First-principles data

Calculations on an O vacancy with added H near the interface of SiO2 on the polar faces of 4H-SiC (0.9 Å into the amorphous SiO2 from interface 1, the Si face, (0001), of 4H-SiC against SiO2) with HISS (remark: one site in one model; one charge is only metastable; the passivant doesn't stay bonded at the defect; the same calculation in HSE06 missed its lab check) yield a transition level above valence band of 4H-SiC (+3/+1) of -0.09 eV and a transition level above valence band of 4H-SiC (+2/+1) of -1.23 eV.
With HSE06, we obtain for an O vacancy near the interface of Al2O3 on 4H-SiC(0001) (4.3 Å into the amorphous Al2O3 from interface 2, the C face, (000-1), of 4H-SiC against Al2O3, at a site bonded to 3 Al) (remark: one site in one model; a metastable level; this method missed its lab check) a transition level above valence band of 4H-SiC (+1/0) of 1.47 eV, a transition level below conduction band of 4H-SiC (+1/0) of 1.67 eV, a transition level above valence band of amorphous Al2O3 (+1/0) of 3.52 eV and a transition level below conduction band of amorphous Al2O3 (+1/0) of 1.92 eV.